| compound | space group | case | method | remark | computed band gap [eV] | lab value |
|---|---|---|---|---|---|---|
| molybdenum vanadium nitride (MoV2N) | P4/nmm | - | HSE06 hybrid DFT | - | 0.00 | - |
| rock-salt zinc monoxide | - | under uniaxial strain of +0.75% in the [001] direction | HSE06 hybrid DFT | - | 2.67 | unstrained ZnO (phase not stated): band gap = 3.37 eV (bulk literature value) |
| intermetallic CoPd2Cu3Sn6 | P3m1 | - | DFT (PBEsol) | - | 0.00 | - |
| Zr2N2Te | Immm | under biaxial strain of +2% in the (001) plane | r2SCAN meta-GGA | - | 0.54 | - |
| SnPtSSe3 | Cm | - | HSE06+D3 | - | 1.33 | - |
| KPH | P1 | - | HSE06 hybrid DFT | - | 2.80 | - |
| hafnium nickel aluminum arsenide (Hf2Ni2AlAs) | I-42d | under uniaxial strain of +2% in the [001] direction | GW (G0W0 from HSE06) | - | 1.04 | - |
| magnesium cobalt nickel oxide (Mg5CoNi2O8) | P4/mmm | - | HSE06 hybrid DFT | not the ground state | 2.62 | - |
| C5H9NO6S | P-1 | under uniaxial strain of -1.5% in the [001] direction | DD-r²SCANH | - | 6.75 | - |
| mercury diiodide | C2/m | fixed CdI2 cell | r²SCAN+D3(BJ) | - | 1.40 | unstrained HgI2 (red, P42/nmc): band gap = 2.14 eV (polycrystal, 298 K, reflection) |
| intermetallic Ta4Ru2NiAl9 | P4mm | - | r²SCAN+SOC | - | 0.00 | - |
| V11Mo | Immm | +0.75% uniaxial strain along [010] | r2SCAN meta-GGA | - | 0.00 | - |
| Ni2Cu2InBi | P-6m2 | - | DFT (PBEsol) | - | 0.00 | - |
| strontium aluminum telluride (Sr2Al2Te5) | P-3m1 | fixed Ca2Al2Te5 cell | HSE06+D3(BJ) | - | 1.06 | - |
| copper chromium selenide (CuCr5Se8) | F-43m | under biaxial strain of -2.4% in the (001) plane | HSE06 hybrid DFT | - | 0.00 | - |
| silicon tetrahydride | C2/c | at 8 GPa | HSE06+D3 | - | 4.91 | - |